Compound & Space group & Method & Remark & Mixing energy relative to CaP$_{2}$N$_{4}$ and CaAs$_{2}$N$_{4}$ in the Cc structure [meV/atom] \\
\hline
CaAsPN4 & Cc & DFT (LDA) & doubtful: it includes the strain energy of another functional's geometry & 13.92 \\
Ca$_{2}$As$_{3}$PN$_{8}$ & P1, No. 1 & hybrid DFT (HSE06) & doubtful: it includes the strain energy of another functional's geometry & 11.12 \\